Computed values

formula & symmetry & method & result \\
\hline
Y5AgCdBi & Fmmm & r²SCAN & K0 57 GPa \\
Mg2TiO3 & P-6m2 & HSE & calculated Eg 1.88 eV \\